| formula | symmetry | case | functional | result |
|---|---|---|---|---|
| ordered Zr<sub>0.5</sub>Ti<sub>0.5</sub>N(10-10) surface | R-3m | 5.3 Å slab | DFT-LDA | surface energy 3.2 J/m² |
| IrNiSi<sub>2</sub> | Pmm2 | - | DFT-LDA | mean density of states in a window of roughly ±0.2 eV centred on E<sub>F</sub> 0.284 states/eV per atom; average electron speed at the Fermi level 5.463 10⁵ m/s |